atomic H adsorbed on Al-terminated γ-TiAl(110) precovered with 17.5 F per nm², 1.37 nm² cell | rev-vdW-DF2 (remark: the surface itself rearranges; the layer has a lower arrangement that the search missed; the search may have missed a lower arrangement of the layer; may include a further rebuilding of the surface) | shortest H-Ti distance (adsorbate H, surface Ti): 1.89 angstrom | shortest H-Al distance (adsorbate H, surface Al): 1.96 angstrom